First-principles data

PBE+D3 run on In8TeSSe6 [#160] finished: electron effective mass = 0.07 m0
LDA run on yttrium scandium aluminum oxide YScAl2O6 [#164] finished: electron effective mass = 0.42 m0
PBE run on cadmium manganese titanium oxide CdMnTi2O6 [#148], R-3-type order, 100% pairs of dissimilar atoms finished: electron effective mass = 2.87 m0
r2SCAN run on titanium dioxide [#154], under biaxial strain of -2.4% in the (11-20) plane (remark: doubtful) finished: electron effective mass = 1.51 m0 [expt.: unstrained TiO2 (anatase, I41/amd): electron mass 1 m_e (smallest effective mass, slightly oxygen-deficient)]
PBE run on strontium lead titanium oxide SrPbTi2O6 [#25], +2.4% axial strain in the [010] direction (remark: doubtful) finished: electron effective mass = 0.89 m0
LDA+U run on calcium titanium tin oxide Ca2TiSnO6 [#25] finished: electron effective mass = 0.63 m0
PBEsol run on HfTiZr2O8 [P-42m], -1.5% uniaxial strain along [001] (remark: doubtful) finished: electron effective mass = 1.95 m0
RPBE run on In2Al5As7 [I-4m2] finished: electron effective mass = 0.13 m0
LDA run on lead zinc fluoride Pb2ZnF6 [#139] finished: electron effective mass = 0.80 m0
r2SCAN run on SiO2 [P6222], at 4 GPa finished: electron effective mass = 0.53 m0 [expt.: SiO2 (amorphous): electron mass 0.5 m_e (film, tunnelling effective mass, thermally grown thin oxide, Fowler-Nordheim tunnelling)]
GFN1-xTB (tight binding) run on W2Mo2S5Se3, sheet, +2.4% uniaxial strain in its plane, at right angles to a shortest lattice vector finished: electron effective mass = 0.50 m0
PBEsol run on SnSiC2 [P3m1], -1.5% uniaxial strain along [1-100] finished: electron effective mass = 0.39 m0
PBE run on Sc2SeTe2, freestanding sheet finished: electron effective mass = 0.55 m0
PBEsol run on ordered Sc0.8In0.2N [#166], +0.75% axial strain in the [11-20] direction (remark: doubtful) finished: electron effective mass = 0.36 m0
PBEsol run on zinc gallium aluminum oxide ZnGaAlO4 [#74], under biaxial strain of +1.2% in the (001) plane finished: electron effective mass = 0.28 m0
r2SCAN+D4 run on BiSbS3 [C2], +1% biaxial strain in the (001) plane (remark: doubtful: the k-points may have missed a band edge, or a crossing of bands) finished: electron effective mass = 0.66 m0
r2SCAN run on yttrium indium aluminum nitride Y6InAlN8 [#12] (remark: doubtful) finished: electron effective mass = 0.34 m0
PBE run on magnesium tin sulfide MgSnS2, freestanding sheet finished: electron effective mass = 0.29 m0
r2SCAN run on lanthanum yttrium aluminum oxide LaY5Al2O12 [#8] finished: electron effective mass = 0.57 m0
MS2 run on ordered Ge0.1Si0.9 [#160] finished: electron effective mass = 0.28 m0
r2SCAN run on strontium calcium tin oxide SrCaSn2O6 [#123] finished: electron effective mass = 0.24 m0
r2SCAN run on tantalum niobium oxide TaNbO5 [#12], -1.2% axial strain in the [010] direction finished: electron effective mass = 0.73 m0
PBE run on zirconium tin platinum sulfide Zr2SnPtS8 [#12] finished: electron effective mass = 0.45 m0
PBEsol run on ordered Hg0.5Zn0.5S [#186] finished: electron effective mass = 0.06 m0
PBEsol run on barium hafnium titanium oxide Ba3HfTi2O9 [#123], under an applied pressure of 9 GPa finished: electron effective mass = 0.59 m0
PBEsol run on Sc2Hf2O5Se2 [#139], under an applied pressure of 4 GPa finished: electron effective mass = 0.52 m0
PBEsol run on yttrium scandium aluminum nitride YSc2AlN4 [#8], under biaxial strain of -1.5% in the (100) plane (remark: doubtful: the gap is so narrow that the bands may be inverted) finished: electron effective mass = 0.24 m0
r2SCAN run on In2Ge2O5 [#164] finished: electron effective mass = 0.21 m0
LDA run on hexagonal diamond (carbon), +2% biaxial strain in (0001), no Poisson relaxation finished: electron effective mass = 0.38 m0 [expt.: unstrained C (diamond, Fd-3m): electron mass 0.386 m_e (single crystal, conductivity, time-resolved cyclotron resonance)]
LDA run on SnSi5C6 [#156] finished: electron effective mass = 0.45 m0
PBEsol run on gallium telluride Ga7Te10 [#155], under an applied pressure of 8 GPa finished: electron effective mass = 0.26 m0
r2SCAN run on AlB3N4 [#44], under an applied pressure of 1.5 GPa finished: electron effective mass = 0.50 m0